DFT results

Al2AgAuO4 in P-6m2
functional: SevenNet-l3i5 (machine-learned potential)
wavenumber of the lowest-lying optical phonon at the Brillouin zone centre (negative if imaginary): 52.74 cm-1

CaSnN₂ in P4/nmm
functional: HSE06
V/N: 15.6 A^3/atom

RbNa2AgO2 in I4/mmm
functional: PBEsol
incompressibility: 40 GPa

ScAg3As2O8 in C2/m
functional: HSE06
calculated energy band gap: 2.68 eV

PtPd₃P in C2/m
functional: SCAN
remark: doubtful: it includes the strain energy of another functional's geometry
formation energy: -0.43 eV/atom

Li₂O (lithia) in P4₂/mnm
functional: HSE06
calculated energy band gap: 5.19 eV
expt.: Li2O (Fm-3m): band gap = 8.0 eV (single crystal)

FeSeSN₃Cl₂ in P1̄
functional: r2SCAN+rVV10
crystal density: 3.165 g/cm3
average nearest-neighbour interatomic distance: 1.815 angstrom
unit-cell parameter a: 5.704 angstrom
b: 6.833 angstrom
lattice parameter c: 8.079 angstrom
⟨d⟩ from the Fe site to its 2 NNs: 1.834 angstrom

TaNi₇ in Fm3̄m, +3% [110] uniaxial strain
functional: LDA
average DOS within approximately ±0.2 eV of the Fermi level: 1.359 states/eV per atom
maximum local spin moment: 0.000 μ_B